Calculated properties

NpRbS3 (Pm-3m) was studied in HSE, where its computed band gap equals 0.00 eV.